First-principles data

HSE03 run on Pd₃AsSe (001) surface (C2/m), d_slab = 6.4 Å finished: work function = 4.95 eV
r2SCAN meta-GGA run on MnCoGe (10-10) surface (P-62m), d_slab = 15.8 Å finished: work function = 4.24 eV
optB86b-vdW run on W2S3Te (Cm), sheet, 3 layers (remark: doubtful) finished: work function = 5.87 eV
rev-vdW-DF2 run on TiNb₃ (110) surface (Fm-3m), d_slab = 18.4 Å finished: work function = 4.71 eV
DFT (PBEsol) run on TaRu₂Ge, slab cut parallel to the (100) plane, thickness t ≈ 8 Å (ordered-cell indices), Fe substitution at the outermost Ru sites finished: work function = 4.41 eV
DFT (PBEsol) run on Cr2C (R-3m), (11-20) surface, 4.1 Å film finished: work function = 4.18 eV
DFT (PBEsol) run on CoNi2Cu5 (R3m), (11-20) surface, 3.7 Å film finished: work function = 4.54 eV
HISS run on Fe₄Co₃Pd (100) surface (I4/mmm), d_slab = 3.8 Å (remark: doubtful) finished: work function = 4.25 eV
r2SCAN+rVV10 run on RhNiCuZn (110) surface (F-43m), d_slab = 10.2 Å (remark: doubtful: the cells may be in different spin or electronic states, so their differences needn't come from the stated change) finished: work function = 5.00 eV
r2SCAN meta-GGA run on NiCu (C2/m), (001) surface, 7.7 Å film (remark: doubtful) finished: work function = 4.31 eV
r2SCAN+rVV10 run on NiSeS (001) surface (P2₁3), d_slab = 8.5 Å finished: work function = 4.93 eV
HSE06 hybrid DFT run on Y₄N₃ (11-20) surface (R-3m), d_slab = 5.2 Å finished: work function = 2.67 eV